Simulation summary

| compound | system | theory | remark | result |
|---|---|---|---|---|
| single Cl-for-O substitution in an amorphous oxide with cation composition In:Ga:Zn = 4:2:3 | EF at the CBM, chemical potentials referenced to ½Cl2 and ½O2 | HSE06 (relaxed in HSE06) | a learned potential made the glass; not checked against measurements; some of its traps are shallow in r2SCAN, and may ionise in a larger cell | SD of E_form over sites (charge state -1) 0.78 eV |
| O_i in a-Ga-Zn-O (Ga:Zn = 2:1) | EF = E_CBM, μ = ½E(O2) | HSE06 (relaxed in HSE06) | a learned potential made the glass; not checked against measurements, and a related check on crystals missed | SD of E_form over sites (charge state 0) 0.17 eV; SD of E_form over sites (charge state -1) 0.31 eV; SD of E_form over sites (charge state -2) 0.42 eV |
| an O vacancy holding one H in amorphous In-Ge oxide (In:Ge = 5:1) | Fermi level at the conduction band minimum, against ½O2 and ½H2 | HSE06 (relaxed in HSE06) | a learned potential made the glass; not checked against measurements | SD of E_form over sites (charge state +1) 0.23 eV |
| an O vacancy holding one H in amorphous In-Si oxide (In:Si = 5:1) | Fermi level at the conduction band minimum, against ½O2 and ½H2 | HSE06 | a learned potential made the glass; not checked against measurements | SD of E_form over sites (charge state +1) 0.42 eV |
| H_i in a-In-Mg-O (In:Mg = 5:1) | EF = E_CBM, μ = ½E(H2) | HSE06 (relaxed in HSE06) | a learned potential made the glass; not checked against measurements; some of its traps are shallow in r2SCAN, and may ionise in a larger cell | SD of E_form over sites (charge state -1) 0.37 eV |
| Cl on O's site in amorphous InGaZnO4 of low density (5.24 g/cm³) | Fermi level at the conduction band minimum, against ½Cl2 and ½O2 | DD-PBE0 | a learned potential made the glass; not checked against measurements | SD of E_form over sites (charge state +1) 0.26 eV |
| oxygen vacancy in amorphous indium–tantalum oxide (In:Ta atomic ratio 5:1) | EF = E_CBM, μ = ½E(O2) | HSE06 | a learned potential made the glass; not checked against measurements; single trapped electrons weren't searched, and may be lower in hybrids; some of its traps are shallow in r2SCAN, and may ionise in a larger cell; at some sites another trap is over 1 eV lower | SD of E_form over sites (charge state 0) 0.63 eV |
| Cl_O defect in a-Ga-Zn-O (Ga/Zn = 5/1) | EF at the CBM, chemical potentials referenced to ½Cl2 and ½O2 | HSE06 (relaxed in HSE06) | a learned potential made the glass; not checked against measurements | SD of E_form over sites (charge state +1) 0.58 eV; SD of E_form over sites (charge state -1) 0.81 eV |
| H_i in a-In-Sb-O (In:Sb = 5:1) | EF = E_CBM, μ = ½E(H2) | HISS | a learned potential made the glass; not checked against measurements | SD of E_form over sites (charge state +1) 0.28 eV; site-to-site spread (1σ) in the formation energy of the -1 state with only the hydride counted for the -1 state 0.25 eV |
| O vacancy in amorphous In–Mg–Zn–O with a cation ratio In:Mg:Zn of 3:1:2 | EF = E_CBM, μ = ½E(O2) | HSE06 (relaxed in HSE06) | a learned potential made the glass; not checked against measurements | SD of E_form over sites (charge state +2) 0.73 eV |